Simulation summary

The (101) surface plane of PdTl2 (space group I4/mcm) (6.5 Å film) was studied in PET-OMat-S (machine-learned potential), where its E_surf equals 0.4 J/m².
The (010) surface plane of AgSbSe (space group Pnma) (8.6 Å film) was studied in r2SCAN+rVV10+SOC (remark: doubtful: it includes the strain energy of another functional's geometry), where its E_surf equals 0.5 J/m².
The (110) surface plane of V2Mo13 (space group P-1) (8.3 Å film) was studied in PBEsol, where its E_surf equals 3.6 J/m².
The (100) surface of Y3Ge2 (space group P4/mbm) (7.5 Å film) was studied in HSE06 (remark: doubtful: it includes the strain energy of another functional's geometry), where its E_surf equals 1.3 J/m².
The (11-20) surface plane of SrIr2CuGa4 (space group R-3m) (10.6 Å film) was studied in BEEF-vdW (remark: doubtful: it includes the strain energy of another functional's geometry), where its E_surf equals 0.9 J/m².
Within optB88-vdW, the (110) surface plane of SrHfPd2 (space group P4/mmm) (4.8 Å film) (remark: doubtful: it includes the strain energy of another functional's geometry) is found to have an E_surf of 1.1 J/m².
The (100) surface of Zr5FePt2 (space group Pbam) (7.2 Å film) was studied in PET-OMat-S (machine-learned potential), where its E_surf equals 1.3 J/m².
The (110) surface plane of Zr5Zn4Ga (space group P4/mmm) (6.5 Å film) was studied in HSE06 (remark: doubtful: it includes the strain energy of another functional's geometry), where its E_surf equals 1.7 J/m².
Within r2SCAN, the (110) surface of MnFe2PdNi2 (space group P4/mmm) (3.7 Å film) is found to have an E_surf of 2.0 J/m².
The (100) surface plane of W2B3 (space group Imm2) (9.1 Å film) was studied in HSE06 (remark: doubtful: it includes the strain energy of another functional's geometry), where its E_surf equals 3.7 J/m².
Within rigid-ion Morse (force field), the (010) surface of Sr2ZrO4 (space group Pbam) (10.2 Å film) is found to have an E_surf of 1.3 J/m².
Within r2SCAN, the (100) surface plane of Y3PSb2 (space group I4/mmm) (6.3 Å film) is found to have an E_surf of 1.3 J/m².
Within EAM (force field), the (110) surface plane of Ta5Mo4Co (space group P4/mmm) (6.8 Å film) is found to have an E_surf of 2.2 J/m².
Within r2SCAN+SOC, the (10-11) surface of AlB2-type HfB2 (space group P6/mmm) (19.2 Å film) (remark: doubtful: it includes the strain energy of another functional's geometry) is found to have an E_surf of 3.0 J/m².
The (100) surface plane of BaMgGaSn2 (space group I-4m2) (4.7 Å film) was studied in PBEsol, where its E_surf equals 0.7 J/m².
Within HSE06, the (101) surface plane of Ti3Sb (space group I4/mcm) (9.3 Å film) (remark: doubtful: it includes the strain energy of another functional's geometry) is found to have an E_surf of 1.6 J/m².
Within PBEsol, the (110) surface plane of Zr2TaRh (space group P4/mmm) (7.0 Å film) is found to have an E_surf of 2.2 J/m².
The (001) surface of Ta3Mo (space group Imma) (9.2 Å film) was studied in EAM (force field), where its E_surf equals 2.1 J/m².
The (010) surface plane of Ga4AlAsSb4 (space group Cm) (8.5 Å film) was studied in r2SCAN+D3(BJ)-ATM+SOC (remark: doubtful: it includes the strain energy of another functional's geometry), where its E_surf equals 0.7 J/m².
Within PBEsol, the (100) surface of SrZn2AlSi (space group I4mm) (6.4 Å film) is found to have an E_surf of 1.0 J/m².
The (111) surface plane of Cs2TaI6 (space group Fm-3m) (6.6 Å film) was studied in PET-OMat-S (machine-learned potential), where its E_surf equals 0.0 J/m².
Within AM05, the (010) surface plane of Cd3Zn2S3Te2 (space group Cm) (4.2 Å film) (remark: doubtful: it includes the strain energy of another functional's geometry) is found to have an E_surf of 0.3 J/m².
The (010) surface of Ca2AlSi (space group Amm2) (15.5 Å film) was studied in HISS (remark: doubtful: it includes the strain energy of another functional's geometry), where its E_surf equals 0.9 J/m².
Within PBEsol+SOC, the (110) surface plane of TaRu2Fe (space group Fm-3m) (6.5 Å film) is found to have an E_surf of 2.8 J/m².